First-principles data

At the GGA-PBEsol level, ScB4(100) [P4/mbm, no. 127] (10.4 Å slab) shows a work function φ of 4.34 eV. According to GGA-PBEsol, TaSn2(0001) [P6422, no. 181] (12.3 Å slab) has a density of electronic states g(E) within roughly 0.2 eV on either side of the Fermi level of 0.907 states/eV per atom. According to GGA-PBEsol, Ta substituting for Co in Co2B [I4/mcm] (1 in 16) has a substitutional energy of -0.22 eV. According to r²SCAN+rVV10, Sc6Al2PO11 [P1, no. 1] (distant dopant pair) (remark: doubtful: it includes the strain energy of another functional's geometry) has a pair interaction energy E_int (negative values indicate attraction) of 0.238 eV. According to r²SCAN, a thin (0001)-oriented layer of HfTa2Nb2 (about 10 Å thick, orientation given in the ordered crystal's axes, with vanadium in place of the outermost tantalum) has a work function φ of 4.06 eV. According to HSE, Y3Fe2B2N3(100) [I4/mmm, no. 139] (3.4 Å slab) has a net magnetic moment μ of 0.55 μ_B/atom. At the DSH level, a neutral Ga vacancy in InGaAl2N4 [P-42c] (32-atom cell) (remark: doubtful) shows a calculated width of the largest electronic gap close to EF of 0.751 eV. According to DFT-LDA, Nb substituting for Ta in Ba2TaRuO6 [Fm-3m] (1 in 4) (remark: doubtful: it includes the strain energy of another functional's geometry) has a substitutional energy of 0.58 eV. According to HSE, SrAgIn2 [R-3m, no. 166] has a density of electronic states g(E) within roughly 0.2 eV on either side of the Fermi level of 0.373 states/eV per atom and a mean carrier speed at the Fermi energy of 7.276 10⁵ m/s. At the GGA-PBEsol level, the (10-10) surface of Ti3Pd4In2 [P-3m1] (11.5 Å film) shows a work function φ of 4.22 eV. According to r²SCAN, the (100) surface of LaMn2GeSi [I4mm] (8.0 Å film) has a net magnetic moment μ of 1.69 μ_B/atom. According to DFT-LDA, ZrAgAl(11-20) [P-6m2, no. 187] (6.7 Å slab) has a work function φ of 4.13 eV. At the r²SCAN level, Ir at the Mo position in Mo2Ga2C [P63/mmc, no. 194] (sublattice concentration 1/16) shows a density of electronic states g(E) within roughly 0.4 eV on either side of the Fermi level of 0.390 states/eV per atom. At the r²SCAN+SOC level, UFeC2 [P4/nmm, no. 129] shows a density of electronic states g(E) within roughly 0.4 eV on either side of the Fermi level of 1.010 states/eV per atom. According to r²SCAN, a neutral missing Ba atom in BaCa3Pd [Pm-3m, no. 221] (40-site supercell) has a density of electronic states g(E) within roughly 0.4 eV on either side of the Fermi level of 0.849 states/eV per atom. According to MGGAC, NbVGe2Sb2 [P4mm, no. 99] has a density of electronic states g(E) within roughly 0.4 eV on either side of the Fermi level of 0.257 states/eV per atom. According to GGA-PBEsol, SrPdSi [P213, no. 198] has a density of electronic states g(E) within roughly 0.4 eV on either side of the Fermi level of 0.310 states/eV per atom. According to rVV10, a neutral Mo-on-Re antisite (next to 6 S) in MoReS3Se [Cm] (24-atom cell) (remark: doubtful: the average over energy may be far from the value at the Fermi level itself, and can even change the other way) has a density of electronic states g(E) within roughly 0.4 eV on either side of the Fermi level of 0.472 states/eV per atom. According to DFT-LDA, a neutral missing W atom in MnWN2 [P63/mmc, no. 194] (32-site supercell) (remark: doubtful) has a total magnetic moment per cell of 18.41 Bohr magnetons. According to GGA-PBEsol, La5AgIn4 [P4/mmm, no. 123] has a volume of 28.7 Å³ per atom. At the GGA-PBEsol level, Li4BaAs2 [R-3m, no. 166] shows a lowest optical-branch frequency at the BZ center (negative for an imaginary mode) of 77.19 1/cm. According to GGA-PBEsol, Ga4AlAs2Sb3 [Cm, no. 8] has a calculated energy of the lowest unoccupied state relative to the highest occupied state of 0.053 eV. According to SevenNet-0 (machine-learned potential), CaMg5Ga2 [Immm, no. 71] (remark: doubtful: it relaxed to a cell whose proportions differ from the given one's by over 8%) has a B0 of 35 GPa. At the PET-OMat-S+D3(BJ) (machine-learned potential) level, Ca at the La position in LaCuO3 [Ama2, no. 40] (sublattice concentration 1/8) shows a substitutional energy of 3.36 eV.